DFT results

When monoclinic Ta2Mo2C3 (No. 12) is calculated with PBEsol, the bulk modulus is 250 GPa. When tetragonal Ca3UN4 (No. 139) is calculated with r2SCAN, the bulk modulus is 125 GPa. We ran r2SCAN+U on triclinic Pb5Ti5O14 (No. 1) and found that its bulk modulus is 59 GPa. We ran r2SCAN on cubic SmZn (No. 221) and found that its bulk modulus is 58 GPa. When NiIr3Sb8 (P2/m) is calculated with r2SCAN, the bulk modulus is 118 GPa. When CuCdGaS3 (Cm) is calculated with r2SCAN+rVV10, the bulk modulus is 78 GPa. We ran r2SCAN on rhombohedral CaY (No. 166) and found that its bulk modulus is 28 GPa. When monoclinic ScHf5N6 (No. 12) is calculated with r2SCAN, the bulk modulus is 271 GPa. We ran r2SCAN+rVV10 on monoclinic Sr2SiS4 (No. 4) and found that its bulk modulus is 39 GPa. When Ba6Mn5O16 (Cmce) is calculated with r2SCAN+U, the bulk modulus is 100 GPa. We ran r2SCAN on FeTa2O6 (P42/mnm) and found that its bulk modulus is 206 GPa. We ran r2SCAN on monoclinic In3Mo15Se19 (No. 11) and found that its bulk modulus is 43 GPa. When rhombohedral ZnTeF6 (No. 148) is calculated with r2SCAN+rVV10, the bulk modulus is 31 GPa. When hexagonal LaMgHg (No. 189) is calculated with r2SCAN+rVV10, the bulk modulus is 54 GPa. We ran r2SCAN on Nb4W5 (I4/mmm) and found that its bulk modulus is 252 GPa. We ran r2SCAN+rVV10 on tetragonal AgCdGaTe3 (No. 122) and found that its bulk modulus is 47 GPa.